formula; space group; case; theory; result
Nb3Ta5; #123; -; DFT-r2SCAN; density of states within about 0.2 eV of the Fermi level 1.344 states/eV per atom
TaNb2Mo8; C2/m; -; PET-OMat-S (machine-learned potential); volume 16.4 Å³/atom
K3AuS2; #155; -; HSE12s; electron effective mass 0.54 m_e
Lu2AuCu; Pmc21; -; DFT-r2SCAN; volume 21.2 Å³/atom
tetragonal LaVO4; I41/amd; -2% uniaxial strain along [100]; DFT-PBEsol; "energy relative to the unstrained cell 3.597 meV/atom; uniaxial stress, positive in tension -3.820 GPa"
GeBi4STe6; #164; -; rev-vdW-DF2; volume 32.3 Å³/atom
Mn2PdAuSb2; #115; -; MACE-MPA-0 (machine-learned potential); "shear modulus (Hill average) 16.23 GPa; Young's modulus (Hill average) 45.63 GPa; elastic constant C11 105.1 GPa; elastic constant C12 61.20 GPa; elastic constant C13 74.52 GPa; elastic constant C33 96.58 GPa"
Zn7S3Se4; #44; (001) plane strained biaxially by +1%, remaining dimensions unchanged; DFT-r2SCAN; "hole mass (harmonic mean over directions) 0.370 m_e; energy relative to the unstrained cell 1.849 meV/atom; mean in-plane stress, positive in tension 1.501 GPa"